DFT results

rMS-RPBEl gives Hf$_{2}$Sb in I4/mmm an average DOS within approximately ±0.2 eV of the Fermi level of 0.810 states/eV per atom and an average band velocity magnitude at E$_{F}$ of 3.343 10⁵ m/s.
r2SCAN+D3(BJ)+SOC predicts that AlB2-type hafnium diboride (under biaxial strain of +0.75% in the (10$\bar{1}$0) plane) has an average DOS within approximately ±0.2 eV of the Fermi level of 0.091 states/eV per atom, a strain energy per atom of 2.184 meV atom⁻¹ and an average in-plane stress (σ$_{xx}$ + σ$_{yy}$)/2 (tensile > 0) of 4.724 GPa.
hybrid DFT (HSE06) gives Cu$_{5}$Co in P4/mmm (same cell size and shape as CoPt$_{5}$) an average DOS within approximately ±0.2 eV of the Fermi level of 0.322 states/eV per atom, a spin polarization near the Fermi level of -15.21 % and a max. atomic spin moment m$_{s}$ of 2.476 μ_B.
DFT (LDA) gives MoP$_{2}$ (molybdenum diphosphide) in Cmc2$_{1}$ (under biaxial strain of -1% in the (100) plane) an average DOS within approximately ±0.2 eV of the Fermi level of 0.171 states/eV per atom, a strain energy per atom of 4.029 meV atom⁻¹ and an average in-plane stress (σ$_{xx}$ + σ$_{yy}$)/2 (tensile > 0) of -4.469 GPa.